First-principles data

monoclinic Al7P2As3Sb2 in Cm, no. 8 | PET-OMat-S (machine-learned potential) | ΔHf -0.39 eV per atom